DFT results

[r2SCAN+SOC] TaNbPd (space group P4/nmm, #129), neutral niobium vacancy (V_Nb), 24-atom supercell, referenced to the pure elements (remark: doubtful: it includes the strain energy of another functional's geometry): defect formation energy = 3.33 eV
[optB88-vdW] Zr3AlC2 MAX phase (space group P63/mmc), Ru substituting for Al, 1 in 6 (remark: doubtful: it includes the strain energy of another functional's geometry): substitution energy = 1.14 eV